{"formula": "dissociative electron ionisation of an isolated PO(OH)2 molecule into PO(OH)⁺, neutral OH and 2 outgoing electrons", "xc": "B2GP-PLYP-D3(BJ)//ωB97X-D3(BJ)", "remark": "not checked against measurements", "thermochemical threshold energy at 0 K [eV]": 13.28}
{"formula": "amorphous indium zinc oxide with an atomic In:Zn ratio of 1:3", "case": "O atom (bonded to 2 In and 2 Zn at 1.92 to 2.18 Å) (the lower in coupling of 2 such), defect-free, quenched sample 1", "xc": "r²SCAN with semicore states", "remark": "such values missed their lab check; a learned potential made the glass; the sign means little, as η is near 1", "quadrupole coupling C_Q of ¹⁷O [MHz]": 0.98}
{"formula": "tetragonal CuAl2 (copper dialuminide)", "sg": "I4/mcm, tetragonal", "case": "diffusion of interstitial O, in the slowest direction, within the (001) plane", "xc": "r²SCAN + harmonic transition-state theory", "remark": "not checked against measurements", "log10 of the diffusivity in m²/s (100 °C)": -33.6, "log10 of the diffusivity in m²/s (400 °C)": -21.1, "log10 of the diffusivity in m²/s (800 °C)": -15.3, "activation energy of diffusion (Arrhenius slope at 400 °C) [eV]": 2.08, "log10 of the diffusion prefactor D0 in m²/s (400 °C)": -5.5}
{"formula": "clean RuAl(110) surface", "case": "Br atom (in BrSi; bonded to Si) of reacted SiBr4 (split into BrSi (on Ru), 2 × Br (on Al and Ru) and Br (on Ru)), coverage 1.00 per nm²", "xc": "r²SCAN on r²SCAN+rVV10 geometries", "remark": "other products may be lower", "Bader charge of Br (ground state) [e]": -0.66, "Bader charge of Br (with the core hole, counting its charge) [e]": -0.04, "adsorbate's gain of Bader electrons with the core hole (which overstates the charge transfer)": 0.95}